r2SCAN-D4//PBE0-D3(BJ) run on gas-phase reaction MoO2Cl2 + HF → MoO2FCl + HCl (remark: not checked against measurements; the barrier from the reactants' complex may be much higher) finished: activation enthalpy at 298 K (one step, from separated reactants) = 27.1 kJ/mol
DD-PBE0 run on F_O in amorphous In-Ga-Zn-O (In:Ga:Zn = 1:2:1), at the oxygen site bound to gallium at 1.82 and 1.90 Å and to indium at 2.20 Å before defect formation (remark: a learned potential made the glass; not checked against measurements; one site in one model) finished: reaction energy of filling the O vacancy (negative if favourable) (from ½F2, charge 0 when empty and +1 when filled, Fermi level at the conduction band minimum) = -3.92 eV, reaction energy of filling the O vacancy (negative if favourable) (from ½F2, charge +2 when empty and +1 when filled, Fermi level at the conduction band minimum) = -4.82 eV
r²SCAN run on amorphous oxide with a metal composition of In:Ga:Zn = 2:2:1, Zn atom (bonded to 4 O; 2.97 Å from the defect) at interstitial H (charge -1; as H on metal; nearest metals In at 1.9 Å, In at 1.9 Å, Zn at 3.0 Å, Ga at 3.3 Å and In at 3.4 Å) (remark: not checked against measurements; a learned potential made the glass; usually not the lowest form at this charge; without the cell's charged background, about 0.2 eV higher per unit of positive charge; with the core hole its sign may differ) finished: initial-state Zn 1s binding-energy shift (relative to its element's mean in the defect-free film) = 0.20 eV, initial-state Zn 1s binding-energy shift (relative to the same atom without the defect) = -0.01 eV
optB88-vdW//rev-vdW-DF2 run on atomic O adsorbed on Ir(111) precovered with 1.2 (MeCp) per nm², in-plane cell area 1.61 nm² (remark: the same calculation in rev-vdW-DF2 missed its lab check on clean surfaces) finished: formation energy (against H2O(g) and H2(g)) = 0.39 eV
ωB97M-V/SMD//B3LYP-D4 run on aqueous-phase oxidative attack of H2O2 on the Ge–Ge bond of a GeH2(OH)-GeH3 cluster representing germanium, with 3 extra water molecules treated explicitly, 1 mol L⁻¹ etchant, oxidation via a multistep mechanism (remark: this method missed its lab check) finished: Gibbs energy of the reactant complex relative to the separated reactants (25 °C) = 20.9 kJ/mol, Gibbs energy of the intermediate relative to the separated reactants (adduct, 25 °C) = 97.4 kJ/mol, Gibbs energy of the second transition state relative to the separated reactants (Ge-O forms, Ge-Ge breaks and O-O breaks, 25 °C) = 148.3 kJ/mol, Gibbs energy of the product complex relative to the separated reactants (25 °C) = -353.6 kJ/mol
ωB97M-V//ωB97X-D3(BJ) run on gaseous OEt⁻, anion of: ethoxyl radical finished: ground-state spin multiplicity = 1
r2SCAN+rVV10 run on AlN(10-10), with one NH2 on each top Al and one H on each top N, band of the Al-N stretch of NH2 bonded to Al and Hf (mixed with the motion of the slab's own bonds; one mode per cell) at the reacting site after the step N-H* + Hf(NMe2)4 → N-Hf(NMe2)3* + HNMe2, 0.9 nm² cell (remark: the product may have lower forms) finished: mean length of the stretching bonds = 1.871 Å
r2SCAN on HSE06 geometries run on ZnO, copper-vacancy pair (Cu_Zn–V_Zn), charge +1, spin 2, about C1 symmetry, nucleus: Cu with 4 O at 1.82 to 1.94 Å, part of the defect and with the most spin (remark: transition-metal guests' couplings missed their lab check; the ground state is unsure; sensitive to the k-mesh; much of the isotropic part may be the PAW potential's error; the orbital term is left out, and may be large) finished: isotropic ⁶³Cu hyperfine coupling a = -96.0 MHz
ωB97M-V//ωB97X-D3(BJ) run on gas-phase dissociative ionization e⁻ + AlMe2(O2CH) → AlMe2⁺ + O2CH + 2 e⁻ (remark: not checked against measurements) finished: thermochemical threshold energy at 0 K = 12.14 eV
harmonic transition-state theory on rev-vdW-DF2 run on the reaction Ru(CH3)F4* → RuF4* + CH3* on Ru(0001) (remark: this method missed its lab check on barriers; further bonds break past the saddle) finished: log10 of the forward rate constant in s⁻¹ (200 °C) = 10.3, log10 of the forward rate constant in s⁻¹ (300 °C) = 10.7, log10 of the forward rate constant in s⁻¹ (400 °C) = 11.0, log10 of the backward rate constant in s⁻¹ (300 °C, per site at unit coverages) = 6.4
rev-vdW-DF2 run on Sb substitutional at the Ga site of freestanding single-layer GaS finished: most stable charge with Fermi level in mid gap = 0.00 e
transition-state theory on HSE06-D3(BJ)//r2SCAN+rVV10 with a CCSD(T) cluster correction run on α-cristobalite SiO2(101) surface with 4.9 single silanol groups/nm², reaction O-SiH2(NEt2)* + NH2 → O-SiH2(NEtCHMe)* + NH3 (hydrogen abstraction by a radical; following O-H* + SiH2(NEt2)2 → O-SiH2(NEt2)* + HNEt2; the grafted Si is bonded to one O of the surface), in-plane supercell area of 1.63 nm² (remark: not checked against measurements; depends by tenths of an eV on whether the radical is hydrogen-bonded; depends on whether the radical takes a hydrogen bond) finished: log10 of the rate of crossing the barrier in s⁻¹ (from the gas at 1 Torr, per free site, 100 °C) = 0.0, log10 of the rate of crossing the barrier in s⁻¹ (from the gas at 1 Torr, per free site, 200 °C) = 0.8, log10 of the rate of crossing the barrier in s⁻¹ (from the gas at 1 Torr, per free site, 300 °C) = 1.3, log10 of the rate of crossing the barrier in s⁻¹ (from the gas at 1 Torr, per free site, 400 °C) = 1.7
optB88-vdW//r2SCAN+rVV10 run on amorphous WO3 with 4.1 OH per nm² (a model of tungsten's native oxide), reaction BuSH → SBu* + H* (by S-H scission; BuSH = butanethiol), 1.46 nm² cell (remark: r2SCAN+rVV10 missed its lab check on barriers; one patch of a glass that a learned potential made) finished: activation barrier (from the adsorbed state) = 1.23 eV, transition-state energy (relative to the separated reactants) = 0.21 eV
HSE06 on r2SCAN+rVV10 geometries run on Gd-doped m-Hf0.5Zr0.5O2 (P21/c), 6.25 cat% Gd, with 1.56% compensating O vacancies, Hf15Zr15Gd2O63 SQS supercell, one configuration, matched to the polar phase's (111) plane at +3% biaxial strain, own lowest-energy orientation (remark: not checked against measurements; 4f levels left out) finished: calculated band gap (counting any defect levels) = 5.35 eV
HSE06 run on bixbyite In2O3 in No. 206, zinc incorporated on the indium sublattice (Zn_In), charge +1, spin 1, on the In site with 6 O at a mean 2.19 Å, about C2 symmetry, nucleus: Zn with 4 O at 1.97 to 2.11 Å, part of the defect, 2.6 Å from the atom with the most spin (remark: a lower, rearranged state exists) finished: quadrupole coupling eQVzz/h of ⁶⁷Zn = -9.40 MHz, field-gradient asymmetry η = 0.40, net spin on the atom (in its Voronoi cell) = 0.005 electrons, net s spin on the atom (in its PAW sphere) = -0.010 electrons, net p spin on the atom (in its PAW sphere) = -0.010 electrons, net d spin on the atom (in its PAW sphere) = 0.027 electrons
r²SCAN run on interstitial H defect in the near-interface region of a HfO2/SiO2/Si0.75Ge0.25(001) stack with the Si0.75Ge0.25 strained to match Si, 1.6 Å into the amorphous SiO2 from interface 1, the upper (001) face of Si0.75Ge0.25 against SiO2, bonded to 1 O at charge +1, bonded to 1 Si at charge -1 (remark: one site in one model; one charge is only metastable; a lower state of another sort isn't counted; its depth differs with its charge; the same calculation in HSE06 missed its lab check) finished: transition level above valence band of Si0.75Ge0.25 (+1/0) = 0.80 eV, transition level above valence band of Si0.75Ge0.25 (+1/-1) = -0.38 eV
r²SCAN run on amorphous Ga2O3, O atom (bonded to 3 Ga at 1.86 to 2.16 Å), defect-free, quenched sample 4 (remark: such values missed their lab check; a learned potential made the glass) finished: quadrupole coupling C_Q of ¹⁷O = 3.39 MHz, field-gradient asymmetry η = 0.30
r2SCAN+rVV10 run on anatase polymorph of TiO2 with 1 O-site vacancy and substitution of 2 Ti by Nd per 8 formula units, most stable configuration found, fully relaxed cell, P1 symmetry (remark: not checked against measurements; the anatase cell is probably only metastable; the anatase cell is partly reconstructed) finished: shortest lattice constant = 3.717 Å, middle lattice constant = 3.945 Å, longest lattice constant = 10.781 Å, volume per formula unit = 38.89 Å³, largest displacement from an ideal site = 1.41 Å
r2SCAN+rVV10 run on monolayer PtS2 on a polar monolayer of α-In2Se3, 2×2 on √3×√3 cells, rotated by 30°, the polar layer strained to fit, the polar layer's dipole towards PtS2, which lies on its fourfold side (remark: not checked against measurements) finished: conduction band offset (PtS2's edge minus the polar layer's) = -0.344 eV, conduction band edge of PtS2 relative to the vacuum below the polar layer = -5.883 eV
optB88-vdW//rev-vdW-DF2 run on reaction Mo(OH)Cl4* + H* → MoCl4* + H2O* on the Mo(110) surface (remark: this method puts whole depositions too far uphill) finished: reaction energy (each species adsorbed separately) = 0.41 eV
r²SCAN run on C dangling bond back-bonded to three Si atoms near the interface of SiO2 on the polar (0001) and (000-1) faces of 4H-SiC, 0.8 Å into the 4H-SiC from interface 2, the C face, (000-1), of 4H-SiC against SiO2, total charge 0, reaction: C-H + H′2 → C-H′ + HH′ (remark: one path at one site in one model; the same calculation in HSE06 missed its lab check) finished: forward barrier = 3.39 eV, reverse barrier = 3.32 eV, reaction energy (final less initial state) = 0.06 eV
LAK on r2SCAN geometries run on amorphous oxide with a metal composition of In:Ga:Zn = 2:1:2, Ga atom (neighbours O at 1.82, 1.86, 1.94 and 2.20 Å; nearest metal Zn at 2.92 Å; 1.7 Å from the defect) at an O vacancy (charge +1; the missing O was bonded to 1 In and 2 Ga; nearest metals Ga at 1.7 Å, Ga at 1.9 Å, In at 2.6 Å, Ga at 3.1 Å and Zn at 3.4 Å) (remark: not checked against measurements; a learned potential made the glass; the isotropic part lacks core polarization; this form is never the stable one in HSE06) finished: isotropic ⁶⁹Ga hyperfine coupling = 819 MHz, principal ⁶⁹Ga hyperfine value (smallest in size) = 773 MHz, principal ⁶⁹Ga hyperfine value (middle in size) = 775 MHz, principal ⁶⁹Ga hyperfine value (largest in size) = 910 MHz
CCSD(T)//ωB97X-D3(BJ) run on polar dissociation of an isolated CuCl(PH3) molecule to CuCl⁻ and PH3⁺ by electron impact (remark: not checked against measurements) finished: thermochemical threshold energy at 0 K = 10.33 eV
ωB97M-V//ωB97X-D3(BJ) run on gas-phase dissociation BuPO3H2⁻ → nBu⁻ + PO(OH)2, parent molecule: butylphosphonic acid (remark: not checked against measurements; more diffuse functions might bind the anion more; the ion is at best metastable) finished: dissociation energy at 0 K = 3.58 eV
r²SCAN run on GaAs in No. 216, Si_As at the As core of the 30° Shockley partial dislocation, Burgers vector 1/6⟨112⟩, line along ⟨110⟩, glide plane (111), core structure: glide set, with its core atoms paired along the line, one defect per 16.0 Å of line (remark: this method missed its lab check in Si; includes the potential of a charged line, which depends on the cell) finished: binding energy to the dislocation (positive if they attract, charge -1) = 0.61 eV
RPBE on r2SCAN geometries run on K atom inserted into amorphous Ti37Al27C36, relaxed from the largest voids, site-averaged (remark: not checked against measurements; a learned potential made the glass; the glass settled further at some sites) finished: solution energy (against bulk K) = 3.09 eV
ωB97M-V//ωB97X-D3(BJ) run on reaction OsOF2(g) + e⁻ → OsOF(g) + F⁻(g) (remark: not checked against measurements) finished: thermochemical threshold energy at 0 K = 1.37 eV
B2GP-PLYP-D3(BJ)//ωB97X-D3(BJ) run on gas-phase dissociative electron attachment e⁻ + GaMe2(SMe) → GaMe2⁻ + SMe (remark: not checked against measurements) finished: thermochemical threshold energy at 0 K = 2.66 eV
HSE06 (relaxed in HSE06) run on an O vacancy in amorphous In-Ga-Zn oxide (In:Ga:Zn = 1:3:2), 168-atom sample no. 8 (remark: a learned potential made the glass; not checked against measurements) finished: long-range migration barrier from the deepest site (charge +2) = 1.64 eV
binary-encounter-Bethe (BEB) theory on Hartree-Fock orbitals with an ωB97M-V threshold run on gaseous InMe2(Me-amd), name: (N,N'-dimethylacetamidinato)dimethylindium (remark: not checked against measurements) finished: peak total electron-impact ionization cross section = 24.2 Å², electron energy at the peak of the ionization cross section = 76 eV
r²SCAN run on FeAl in No. 221, brittle cleavage parallel to the (110) crystallographic plane, both surfaces Fe–Al terminated, initial interplanar distance 2.01 Å at the cleavage plane (remark: a lower, probably false magnetic state was set aside) finished: density of broken bonds = 70.1 per nm², longitudinal elastic stiffness along the plane's normal = 387 GPa
r²SCAN run on wurtzite-structure AlN containing 4.17 at.% calcium and 4.17 at.% titanium relative to total cations, cell and ions relaxed to zero stress, single Al44Ca2Ti2N48 SQS cell (remark: not checked against measurements) finished: lattice constant a = 3.145 Å, lattice constant c = 5.005 Å